Simulation summary

calcium hexafluorotitanate (space group #225) / DD-r²SCANH / calculated band gap E<sub>g</sub> 11.12 eV
TlHHfF6 (space group P1) / DFT (r2SCAN) (remark: doubtful) / harmonic average of the effective mass of holes over crystal directions 4.541 m0
MgHg<sub>2</sub>S<sub>3</sub> (space group #71), using the MgCd<sub>2</sub>S<sub>3</sub> cell parameters / DFT-PBEsol / D(E) averaged from about 0.2 eV below to about 0.2 eV above E<sub>F</sub> 0.280 states/eV per atom
AlB<sub>2</sub>N<sub>3</sub> (space group #8), (001) biaxial strain, ε = +2% / HSE06+BSE / n at 589 nm including e–h interaction 2.334
Nb<sub>10</sub>CoIr (space group #12) / hybrid DFT (HSE06) / formation enthalpy -0.10 eV atom⁻¹
zinc(II) oxide, shear strain of +2.25% between the [0001] and [1-100] directions / HSEsol / calculated band gap E<sub>g</sub> 2.36 eV; vs measured: unstrained ZnO (P63mc): band gap 3.2 eV (bulk)
KPtO<sub>6</sub>I (space group #149), (11-20) biaxial strain, ε = +1.5% / DFT-PBEsol / lowest optical phonon frequency at Γ (imaginary shown as negative) 92.26 1/cm / mean clamped-ion dielectric constant 4.237 / direction-averaged n(0) 2.058
In<sub>2</sub>AlGaTe<sub>4</sub> (space group #121) / PET-MAD-S 1.6 (machine-learned potential) / formation enthalpy -0.42 eV atom⁻¹
Ti<sub>5</sub>InAl<sub>4</sub> (space group #123) / PET-MAD-S 1.6 (machine-learned potential) / volume 16.7 A^3/atom
K<sub>2</sub>PbSe<sub>2</sub> (space group #164) / DFT-PBEsol / compression modulus 26 GPa
SrLi<sub>3</sub> (space group #221) / DFT (LDA) / D(E) averaged from about 0.4 eV below to about 0.4 eV above E<sub>F</sub> 0.862 states/eV per atom
V<sub>2</sub>W<sub>2</sub>CN (space group #119) / TPSS / D(E) averaged from about 0.2 eV below to about 0.2 eV above E<sub>F</sub> 0.465 states/eV per atom